HSE06 ΔSCF predicts that an O atom (bonded to 4 Hf at 2.10 to 2.38 Å; 2.7 Å from the defect's centre; 4.2 Å into the amorphous HfO2 from the SiO2/HfO2 interface nearest the channel's lower face) at an O vacancy (charge 0; 4.8 Å into the amorphous HfO2 from the SiO2/HfO2 interface nearest the channel's upper face) in a stack of HfO₂/SiO₂ on a (110)-oriented silicon substrate (remark: atoms' shifts narrowly missed their lab check; one small model of the interface; includes this model's interface dipole; not converged with the cell's size) has an O 1s BE shift vs. the mean BE inside defect-free a-SiO₂ on the channel's top surface of -1.45 eV.
r2SCAN+rVV10 gives the reaction Si-CH3 + H2S → Si-SH + CH4 of one molecule with one Si-CH3 bond in organosilicate glass (SiCOH) with one methyl group to each Si (modelled as Si22C22O33H66) (at one 1.84 Å bond picked as typical, with the attacked Si bonded to O at 1.63, O at 1.63, O at 1.63 and C at 1.84 Å, and the leaving C to 3 H and 1 Si at angles of 111°, 111° and 111° to the bond) (remark: the glass is a bond-switching model) a calculated Γ-point band gap of the cell before the molecule is introduced of 5.91 eV, a calculated Γ-point band gap of the supercell in the pre-reaction complex of 5.07 eV, a calculated transition-state band gap at Γ of 4.29 eV and a calculated supercell band gap at Γ in the product state of 5.10 eV.
r2SCAN+rVV10 gives 2D HfOBr₂ (monolayer, NbOI₂ prototype) (relaxed from a polar start) (remark: not checked against measurements; it has no polar well; another form is lower than the polar one) a thickness d (outermost atomic plane to outermost atomic plane) of 3.78 angstrom.
HSE06 gives a silicon vacancy close to the Si(111)/SiO₂ interface (4.7 Å into the Si from interface 2, at a site bonded to 4 Si) (remark: one site in one model; one charge is only metastable; this method missed its lab check) an ε_vert(-1→-2) − EV(Si) of 1.52 eV, a lattice relaxation energy following the vertical -1 → -2 transition of 0.19 eV, an ε_vert(-2→-1) − EV(Si) of 0.93 eV, a lattice relaxation energy following the vertical -2 → -1 transition of 0.40 eV and a 1D configuration coordinate offset ΔQ, charge states -1/-2 of 6.4 amu^½ Å.